Computed values

Q: What does r²SCAN give for orthorhombic Co₅MoNb₆ [#71]?
A: The net magnetic moment μ is 0.74 μB per atom.

Q: What does Stillinger-Weber (force field) give for Cd4Se3Te [R3m]?
A: The V/N is 29.2 A^3/atom.